Within PBEsol+SOC, DyAgCu4 (F-43m) is found to have an electronic density of states near the Fermi level (within about 0.4 eV) of 1.216 states/eV per atom, a maximum local spin moment of 4.610 μ_B and a largest orbital moment magnitude on any atom of 2.759 μ_B.